Simulation summary

* LaCuIrGe2 [I-4m2], (100) surface, 4.2 Å film: DFT (LDA) workfunction 4.04 eV
* Ba2Au6ZnGa [R-3m], (11-20) surface plane, 10.3 Å thick: DFT-HSE06 workfunction 3.96 eV
* CoIn [P6/mmm], (10-11) surface plane, 10.4 Å thick: DFT-r2SCAN workfunction 4.04 eV
* Mg5ZnGa4 [P4/mmm], (110) surface, 7.0 Å film: DFT-HSE06 (remark: doubtful: the cells may differ in a second way, such as a distortion that only some of them made, so their differences needn't come from the stated change) workfunction 4.01 eV
* Hf2NiAg3 [P4mm], (1 1 0) surface plane, 4.8 Å thick: DFT-r2SCAN workfunction 4.36 eV
* TiV5 [Cmmm], (100) surface, 8.6 Å film: DFT-PBEsol workfunction 4.81 eV
* W4SnS10 [Cm], sheet, 1 layer: rVV10 workfunction 5.58 eV
* ScRh2Si2 [I4/mmm], (1 0 0) surface plane, 5.9 Å thick: r²SCAN+rVV10 workfunction 4.56 eV
* SrIrZn2 [P63/mmc], (10-10) surface, 3.7 Å film: DFT-PBEsol workfunction 3.92 eV
* Mg2YNi [Cmcm], (1 1 0) surface plane, 11.1 Å thick: DFT-r2SCAN workfunction 3.53 eV
* FePtCu2 [P4mm], (1 1 0) surface plane, 5.7 Å thick: DFT-r2SCAN workfunction 4.92 eV
* In5Sn6 [C2/m], (110) surface, 16.2 Å film: DFT-PBEsol workfunction 4.10 eV
* Ir4Cu [I4/m], (101) surface, 6.4 Å film: HSEsol workfunction 4.90 eV
* MoCo3 [Pmmn], (1 0 0) surface plane, 8.0 Å thick: MS0 (remark: doubtful) workfunction 4.83 eV
* Ga3NAsSb [Imm2], (010) surface, 9.8 Å film: DFT (LDA) workfunction 4.11 eV
* Ca2YZn3, (110)-oriented film, t ≈ 8 Å, outermost Ca atoms replaced with Ba: DFT-r2SCAN workfunction 2.66 eV
* ZrTi3Nb3, (001)-oriented film, roughly 15 angstroms thick, using the ordered phase's crystallographic axes, outermost zirconium atoms replaced by scandium: OFR2 workfunction 3.17 eV
* SnPS3, Tl substituting for Sn in a sheet, 16.7% Tl: vdW-DF workfunction 5.71 eV
* Hf2Ir [I4/mmm], (0 0 1) surface plane, 15.6 Å thick: DFT-r2SCAN workfunction 4.37 eV
* Mg3Y3Pt2Al [P-62m], (10-10) surface, 6.4 Å film: HISS+SOC workfunction 3.04 eV
* La2RhSn4 [Amm2], (0 1 0) surface plane, 11.5 Å thick: optB88-vdW (remark: doubtful: the cell's symmetry or starting geometry may have kept it from a lower structure) workfunction 3.85 eV
* SrCo2GeP [I4mm], (100) surface, 7.5 Å film: DFT-PBEsol workfunction 3.63 eV
* Cu2P, (111)-oriented film, t ≈ 12 Å, outermost Cu atoms replaced with Au: HLE17 (remark: doubtful) workfunction 5.29 eV
* Pt2Pd [I4/mmm], (1 1 0) surface plane, 9.8 Å thick: DFT-r2SCAN workfunction 5.47 eV